Computed values

GGA-PBEsol run on PbTaO3 (Pm-3m) finished: formation enthalpy = -2.1 eV atom⁻¹
r2SCAN meta-GGA run on GdAu2Mg (Fm-3m) finished: formation enthalpy = -0.8 eV atom⁻¹
r2SCAN meta-GGA run on Ti5TaFe6 (Immm) (remark: doubtful: it includes the strain energy of another functional's geometry) finished: formation enthalpy = -0.2 eV atom⁻¹
MACE-MPA-0 (machine-learned potential) run on GdPdSn (P-62m) finished: formation enthalpy = -0.9 eV atom⁻¹
vdW-DF-C09 run on PdNi2CoIn2 (Cmmm) (remark: doubtful: it includes the strain energy of another functional's geometry) finished: formation enthalpy = 0.2 eV atom⁻¹
r²SCAN+rVV10 run on RhRu6 (R-3m) finished: formation enthalpy = 0.1 eV atom⁻¹
PET-OMat-S (machine-learned potential) run on InGa5B2Sb8 (R3m) finished: formation enthalpy = 0.1 eV atom⁻¹
r²SCAN+D3(BJ) run on C10H12Cl2AuN4O2 (P-1) finished: formation enthalpy = -0.2 eV atom⁻¹
MS-PBEl run on LuCo (R-3m) finished: formation enthalpy = 0.2 eV atom⁻¹
vdW-DF2 run on CoPb2 (Fddd) (remark: doubtful: it includes the strain energy of another functional's geometry) finished: formation enthalpy = 0.5 eV atom⁻¹
r2SCAN meta-GGA run on TaRuCoGa (P-42m) (remark: doubtful: it includes the strain energy of another functional's geometry) finished: formation enthalpy = -0.5 eV atom⁻¹
r2SCAN meta-GGA run on K4WO5 (I4) finished: formation enthalpy = -2.1 eV atom⁻¹
BEEF-vdW run on W2VSnS8 (Imm2) (remark: doubtful: it includes the strain energy of another functional's geometry) finished: formation enthalpy = -0.6 eV atom⁻¹
r2SCAN meta-GGA run on BaCaZn4As4 (Cmmm) finished: formation enthalpy = -0.7 eV atom⁻¹
r²SCAN+rVV10 run on NbSnS2Se2 (P-3m1) finished: formation enthalpy = -0.8 eV atom⁻¹
vdW-DF3-opt1 run on TaIr (Pm-3m) finished: formation enthalpy = -0.3 eV atom⁻¹